- beta-silicon nitride, point defect Mg<sub>i</sub>, defects of charge +2 at 1×10²⁰ cm⁻³, no scattering by free electrons or holes, mean over crystal directions: PBEsol (partly with r2SCAN force constants) + T-matrix and Boltzmann transport (remark: the same calculation in r2SCAN missed its lab check on dopants that give free carriers; the defect's scattering is probably a little low; this method makes the pure crystal's conductivity far too high; rough, as an atom is too loosely held to be harmonic) thermal resistivity increment ΔW (300 K) 2.4 m K/kW